{"formula": "ordered MgMnTe0.5Se1.5", "sg": "Fmm2, no. 42", "xc": "GGA-PBEsol", "remark": "not the ground state", "mean distance from Se to its 4 nearest neighbours [Å]": 2.549}
{"formula": "ordered Cd0.2Zn0.8Se0.3S0.5Te0.2", "sg": "C2, no. 5", "xc": "r²SCAN", "mean distance from Se to its 4 nearest neighbours [Å]": 2.459, "mean distance from S to its 4 nearest neighbours [Å]": 2.407}
{"formula": "Mg2Zn4Se2S3Te", "sg": "Cm", "xc": "r²SCAN", "mean distance from Se to its 4 nearest neighbours [Å]": 2.494, "mean distance from S to its 4 nearest neighbours [Å]": 2.409}
{"formula": "ordered FeAsTe0.75Se0.25", "sg": "P1, no. 1", "xc": "r²SCAN", "mean distance from Se to its 4 nearest neighbours [Å]": 2.554}
{"formula": "ordered Cu2ZnSnSe0.5S1.5Te2", "sg": "Cm, no. 8", "xc": "r²SCAN", "mean distance from Se to its 4 nearest neighbours [Å]": 2.509, "mean distance from S to its 4 nearest neighbours [Å]": 2.385}